First-principles data

Ta5AlSb2 [I4/mcm], (101) surface / r²SCAN+rVV10 / work function 4.44 eV
Li16O7 [Fm-3m] / r2SCAN meta-GGA / shear modulus 63 GPa / Young's modulus 147 GPa
CsCl-type CaPd / r2SCAN meta-GGA / volume 21.5 Å³/atom
c-boron arsenide, carriers: holes / a model fitted to full electron-phonon transport (PBEsol, on bands fitted to HSE06's, with spin-orbit coupling) / best power factor with holes, as a mean over directions, by a model fitted to full matrix elements 100 μW/(cm K²)
Sr3LaFe2Mo2O12 [P-4], wavelength: 633, thickness: 10 / r2SCAN meta-GGA / contrast of the reflectance between polarisations at 633 nm 2 points / mean absorption of a small sphere in water from 400 to 700 nm 2.5 μm² per μm³ / mean absorption of a small sphere in water from 700 to 1350 nm 20.3 μm² per μm³ / mean ε2 of the transitions between bands from 800 to 2500 nm 5.9
LiCaTiTaO6 [R3] / Meep, on r²SCAN with the gap of HSE06 / efficiency of a flat lens's zone at 365 nm 76 %
K2Tl2Al3Si3O12Cl [P23, cubic], temperature: 300 / HSE06 hybrid DFT / lattice thermal conductivity in its best direction at 300 K by the Boltzmann equation in HSE06 1.44 W/(m K) / mean lattice thermal conductivity with one isotope of each element at 300 K by the Boltzmann equation in HSE06 1.44 W/(m K) / share of the heat-carrying phonons' scattering that is by four-phonon collisions at 300 K by the Boltzmann equation in HSE06 11.0 % / free path beyond which half of the heat is carried at 300 K by the Boltzmann equation in HSE06 2.7 nm / lattice thermal conductivity along a at 300 K by the Boltzmann equation in HSE06 1.44 W/(m K) / lattice thermal conductivity along b at 300 K by the Boltzmann equation in HSE06 1.44 W/(m K)
ordered Ge0.5Si0.5 [Pnma, orthorhombic] / r²SCAN+rVV10 / density 3.95 g/cm³ / energy above competing phases 23 meV/atom / cohesive energy 4.42 eV/atom
CuAu-ordered Ga0.5Al0.5As [P-4m2, tetragonal] / r2SCAN meta-GGA / energy of formation -0.54 eV/atom
Nd2BeO4 [Pna21, orthorhombic] / r2SCAN meta-GGA / shear modulus 69 GPa / Young's modulus 176 GPa
ordered BaHf0.375Zr0.625O3 [R-3m, rhombohedral] / r2SCAN meta-GGA / lowest optical vibration at Γ 32 cm⁻¹ / highest vibration at Γ, with the longitudinal shift 807 cm⁻¹ / mean frequency of the polar vibrations 135 cm⁻¹
CrKr2F10 [R-3m, rhombohedral] / r²SCAN+rVV10 / volume 24.4 Å³/atom
3R-tungsten disulfide [R3m, rhombohedral] / rev-vdW-DF2 / computed band gap 1.00 eV; vs observed: optical gap = 2.07 eV (3R)
WAs2Te2 [P3m1, trigonal] / r²SCAN+rVV10 / volume 27.2 Å³/atom
NbTe5 [Cmcm, orthorhombic] / vdW-DF-cx / energy of formation -0.22 eV/atom
CdZnTeBr2 [Imm2] / r2SCAN meta-GGA / energy of formation -0.80 eV/atom